At the rigid-ion Morse (force field) level, Sn₂GeSiO₈ (Pmmm) shows a Debye temperature derived from elastic moduli of 675.4 K.
According to PBE, the (110) facet of β-cristobalite silica (I4̄2d) (thickness t = 7.1 Å) has an electron affinity χ of 4.0 eV. Experiment gives SiO2 (amorphous) an electron affinity of 0.9 eV (300 K, approximate).
At the PBEsol level, the v_In× defect (site 2 of 3) in ordered In₁.₅Al₀.₅O₃ (R3) (supercell size: 40 atoms) shows a calculated largest energy gap near the Fermi level of 1.360 eV and a calculated occupied-unoccupied gap of 0.000 eV.
At the MACE-MPA-0 (machine-learned potential) level, Nb₃As₃IBr₂ (Cm) shows a volume per atom of 27 Å³ per atom.
At the PBE level, a sheet of indium aluminum gallium selenide In₃AlGa₂Se₆ (remark: doubtful: the cell and its end members may not have kept one structure) shows a mixing energy relative to isostructural InGaSe₂ and InAlSe₂ sheets of -2.936 meV per atom.
According to MACE-MPA-0 (machine-learned potential), the (112̄0) facet of lanthanum tungsten oxide La₂WO₆ (R3̄) (thickness t = 6.4 Å) has a surface energy of 0.8 J/m².
According to SevenNet-0 (machine-learned potential), intermetallic TiAl₂ (Cmcm) has an E_f of -0.4 eV/atom.
At the rev-vdW-DF2 level, the v_Se× defect (next to 3 Ge) in GeSb₂Se₄ (R3m) (supercell size: 28 atoms) shows an avg. 1NN radial relaxation around the defect (+ outward, − inward) of 0.153 Å and a maximum atomic displacement in the host lattice of 0.368 Å.